The (010) surface of alpha-SnS (8.0 Å film) was studied in SevenNet-0 (machine-learned potential), where its surface energy equals 0.24 J/m².

The (112̄0) surface of Ga₃PAsSb (P3m1) (6.1 Å film) was studied in DFT-PBEsol, where its ionization potential equals 5.00 eV.